AgCuGaMg (space group No. 216); r²SCAN; average net Bader charge per Mg atom 1.60 e; average net Bader charge per Cu atom -0.58 e; average net Bader charge per Ag atom -0.85 e; average net Bader charge per Ga atom -0.18 e
Mo6SrTe6 (space group No. 174); r2SCAN+rVV10; average net Bader charge per Sr atom 1.48 e; average net Bader charge per Mo atom 0.47 e; average net Bader charge per Te atom -0.71 e
MnRu5Sc6 (space group No. 71); r²SCAN; average net Bader charge per Sc atom 1.47 e; average net Bader charge per Mn atom -0.44 e; average net Bader charge per Ru atom -1.67 e
Pd3Pt3Zn (space group No. 176); r²SCAN; average net Bader charge per Pd atom -0.04 e; average net Bader charge per Pt atom -0.18 e; average net Bader charge per Zn atom 0.65 e